{"formula": "MnReAl10", "sg": "Imm2", "xc": "r2SCAN", "avg. distance from Re to its 12 NNs [Å]": 2.727}